PBEsol run on VWIr₂ [Imma] finished: E_f = -0.34 eV per atom
MACE-MPA-0 (machine-learned potential) run on MgRh2Pt [P4/mmm], Cd substituting for Mg, 1 in 8 finished: substitution energy E_sub = 1.42 eV
rVV10 run on Hf₃S₄SeTe [Cm], atomically thin sheet, 2-layer stack (remark: doubtful) finished: IP = 5.29 eV
SOGGA run on TaMoSi₂C₄ [P3m1] finished: DOS within ~0.4 eV of E_F = 0.371 states/eV per atom